Computed values

* Pt4O4SeS3 (P3m1): vdW-DF-cx E_mix (ref. PtOSe and PtOS, both P3m1) 1.329 meV/atom